First-principles data

Sn$_{0.738}$Ge$_{0.262}$O$_2$ (P4$_2$/mnm), random substitutional alloy; r²SCAN; energy of formation: -1.82 eV/atom
Sr$_2$MgTeO$_6$ (C2/m), Li replacing Mg, optimal growth conditions for forming the defect; r²SCAN with HSE06 band edges; formation energy with Fermi level in mid gap: -0.23 eV
Cs$_2$UO$_4$ (I4/mmm), vacancy-mediated Cs self-diffusion, ion charge: 1, path: the easiest; HSE06 on a learned potential's paths; migration barrier: 0.92 eV
chalcopyrite AgGaSe$_2$ (I-42d), Ga on the Se site; r²SCAN+rVV10 with HSE06 band edges (remark: further charges may be stable); transition level above valence band (+3/+1): 0.01 eV; transition level below conduction band (+3/+1): 1.43 eV; transition level above valence band (+1/0): 0.75 eV; transition level below conduction band (+1/0): 0.69 eV; transition level above valence band (0/-1): 1.05 eV; transition level below conduction band (0/-1): 0.38 eV
monoclinic ZrO$_2$ (P2$_1$/c), complex formed by Cl replacing O and Ca replacing Zr; HSE06; transition level above valence band (-1/-2): 5.05 eV; transition level below conduction band (-1/-2): 0.16 eV
Bi2OS2 (P4/nmm), interstitial S, in the growth that favours it most; r²SCAN+rVV10 with HSE06 band edges; formation energy with Fermi level in mid gap: 1.79 eV
Hf$_{0.233}$Ti$_{0.767}$S$_3$ (P2$_1$/m), random substitutional alloy; HSE06; calculated band gap with spin-orbit coupling: 1.26 eV; calculated least direct gap: 1.28 eV; calculated gap bowing: 0.21 eV
Cu$_2$Zn$_{0.75}$Mg$_{0.25}$SiSe$_4$ (Pmn2$_1$), random substitutional alloy; HSE06; calculated band gap: 1.77 eV
ErFe2Si2(101) slab (I4/mmm), terminated by a half layer of Er over Fe; r²SCAN (remark: 4f moments left out); moment within spheres of topmost atoms (Fe): 2.46 μB
Ni5Ge3 (C2/c), (001) surface, ending in Ni over Ni and Ge and, on the other side, ending in Ge over Ni; r²SCAN; mean surface energy: 1.58 J/m²; mean tensile surface stress averaged over directions: 1.8 N/m
CuCd$_2$Cl$_6$ (C2/m); r²SCAN+rVV10; layer electron affinity: 6.59 eV; layer net moment: 1 μB per formula unit; layer thickness between outermost nuclei: 3.01 Å; layer spacing in the crystal: 5.80 Å; shortest contact between layers: 3.63 Å
cubic GaN, neutral Ga vacancy, Ga-rich; r²SCAN; defect formation energy: 7.40 eV
HfCoP (Pnma), (2 1 0) face, top layer P, then Hf; r²SCAN; surface energy: 1.98 J/m2
alpha-quartz GeO$_2$ (P3$_1$21), complex formed by Hf replacing Ge and Hf replacing Ge; r²SCAN; binding energy (positive if they attract) (Hf_Ge(0) + Hf_Ge(0) → Hf_Ge–Hf_Ge(0)): -0.13 eV
B2 BaS, (1 1 0) face, top layer BaS, then BaS, from the bulk band edges; HSE06; electron affinity: 2.07 eV; vs experimental value: BaS (cubic, Fm-3m): electron affinity 0.84 eV (800 K)
BaMo3O10 (P21/c); r²SCAN; nearest neighbours (Mo–O): 1.70 Å; nearest neighbours (Ba–O): 2.66 Å